First-principles data

amorphous Ga-Zn oxide (Ga:Zn = 2:1), Ga atom (bonded to 4 O; 3.50 Å from the defect) at an O vacancy (charge 0; the missing O was bonded to 2 Ga and 2 Zn; nearest metals Ga at 1.6 Å, Ga at 1.8 Å, Zn at 2.5 Å, Zn at 2.6 Å and Zn at 2.8 Å)
functional: LAK on r2SCAN geometries
remark: such values missed their lab check; a learned potential made the glass
⁷¹Ga quadrupole coupling C_Q (eQV_zz/h): 14.9 MHz

amorphous ternary oxide containing gallium and zinc in a mole ratio of 5 to 1, Ga atom (bonded to 4 O; 3.81 Å from the defect) at an O vacancy (charge 0; the missing O was bonded to 3 Ga; nearest metals Ga at 1.5 Å, Ga at 1.8 Å, Ga at 2.4 Å, Zn at 3.2 Å and Ga at 3.5 Å)
functional: LAK on r2SCAN geometries
remark: such values missed their lab check; a learned potential made the glass
⁷¹Ga quadrupole coupling C_Q (eQV_zz/h): -19.4 MHz

amorphous ternary oxide containing indium and gallium in a mole ratio of 1 to 5, Ga atom (bonded to 4 O; 4.00 Å from the defect) at an O vacancy with one H 2.8 Å away (charge -1; as H on metal; the missing O was bonded to 3 Ga; the metals nearest to the vacant site are Ga at 1.5 Å, Ga at 1.7 Å, Ga at 2.2 Å, Ga at 3.2 Å and Ga at 3.3 Å)
functional: r²SCAN
remark: such values missed their lab check; a learned potential made the glass; metals trap two of the electrons, and in HSE06 such forms are almost never as stable as charge +1
⁷¹Ga quadrupole coupling C_Q (eQV_zz/h): 29.2 MHz
quadrupolar asymmetry parameter η$_Q$: 0.49

Ga$_2$O$_3$ with an amorphous structure, Ga atom (bonded to 5 O; 3.24 Å from the defect) at an O vacancy with one H 2.4 Å away (charge -1; as H on metal; the missing O was bonded to 4 Ga; the metals nearest to the vacant site are Ga at 1.2 Å, Ga at 1.5 Å, Ga at 3.2 Å, Ga at 3.4 Å and Ga at 3.4 Å)
functional: HSE06 on r2SCAN geometries
remark: such values missed their lab check; a learned potential made the glass; metals trap two of the electrons
⁷¹Ga quadrupole coupling C_Q (eQV_zz/h): 19.3 MHz

In-Ga-Zn oxide (amorphous, 2:3:1 metal atomic ratio), Ga atom (bonded to 4 O at 1.82 to 1.93 Å), non-defective cell, melt-quench realization 3
functional: r²SCAN
remark: such values missed their lab check; a learned potential made the glass
⁷¹Ga quadrupole coupling C_Q (eQV_zz/h): 20.4 MHz
quadrupolar asymmetry parameter η$_Q$: 0.32

amorphous In-Ga oxide (In:Ga = 1:2), Ga atom (neighbours O at 1.79, 1.89 and 1.90 Å; H at 1.53 Å; nearest metal Ga at 3.06 Å; 1.53 Å from the defect) at interstitial H (charge -1; as H on metal; nearest metals Ga at 1.5 Å, Ga at 1.9 Å, Ga at 2.8 Å, In at 3.0 Å and Ga at 3.1 Å)
functional: r²SCAN
remark: such values missed their lab check; a learned potential made the glass; usually not the lowest form at this charge
⁷¹Ga quadrupole coupling C_Q (eQV_zz/h): -31.8 MHz
quadrupolar asymmetry parameter η$_Q$: 0.35

amorphous ternary oxide containing gallium and zinc in a mole ratio of 1 to 1, Ga atom (bonded to 4 O; 3.81 Å from the defect) at interstitial H (charge +1; as a hydroxyl; nearest metals Ga at 2.4 Å, Zn at 2.5 Å, Ga at 2.6 Å, Zn at 3.1 Å and Zn at 3.1 Å)
functional: r²SCAN
remark: such values missed their lab check; a learned potential made the glass; includes a lasting rearrangement of the glass
⁷¹Ga quadrupole coupling C_Q (eQV_zz/h): 17.2 MHz
quadrupolar asymmetry parameter η$_Q$: 0.52

In-Ga-Zn oxide (amorphous, 1:4:1 metal atomic ratio), Ga atom (bonded to 4 O at 1.86 to 1.90 Å), non-defective cell, melt-quench realization 5
functional: r²SCAN
remark: such values missed their lab check; a learned potential made the glass; the sign means little, as η is near 1
⁷¹Ga quadrupole coupling C_Q (eQV_zz/h): 17.6 MHz
quadrupolar asymmetry parameter η$_Q$: 0.91

In-Ga-Zn oxide (amorphous, 1:1:2 metal atomic ratio), Ga atom (with a share of the trapped electrons; neighbours O at 1.87, 1.90 and 1.90 Å; nearest metal Zn at 2.42 Å; 1.63 Å from the defect) at an O vacancy with one H 3.4 Å away (charge -1; as H on metal; the missing O was bonded to 1 Ga and 3 Zn; the metals nearest to the vacant site are Zn at 1.5 Å, Ga at 1.6 Å, Zn at 2.8 Å, Zn at 3.3 Å and Zn at 3.4 Å)
functional: HSE06 on r2SCAN geometries
remark: such values missed their lab check; a learned potential made the glass; metals trap two of the electrons, and in HSE06 such forms are almost never as stable as charge +1
⁷¹Ga quadrupole coupling C_Q (eQV_zz/h): -20.8 MHz
quadrupolar asymmetry parameter η$_Q$: 0.64

amorphous ternary oxide containing indium and gallium in a mole ratio of 1 to 1, Ga atom (bonded to 5 O; 2.72 Å from the defect) at interstitial H (charge -1; as a hydroxyl; nearest metals Ga at 2.3 Å, Ga at 2.6 Å, In at 2.6 Å, Ga at 2.7 Å and In at 2.7 Å)
functional: LAK on r2SCAN geometries
remark: such values missed their lab check; a learned potential made the glass; metals trap two of the electrons, and in HSE06 such forms are almost never as stable as charge +1; includes a lasting rearrangement of the glass
⁷¹Ga quadrupole coupling C_Q (eQV_zz/h): 9.5 MHz

amorphous In-Ga-Zn oxide (In:Ga:Zn = 1:2:1), Ga atom (bonded to 4 O; 3.85 Å from the defect) at an O vacancy with two H 2.2 and 4.7 Å away (charge +2; as one H on metal and a hydroxyl; the missing O was bonded to 2 In, 1 Ga and 1 Zn; the metals nearest to the vacant site are Zn at 2.0 Å, Ga at 2.1 Å, In at 2.5 Å, In at 2.9 Å and Ga at 3.2 Å)
functional: HSE06 on r2SCAN geometries
remark: such values missed their lab check; a learned potential made the glass; the sign means little, as η is near 1
⁷¹Ga quadrupole coupling C_Q (eQV_zz/h): 18.4 MHz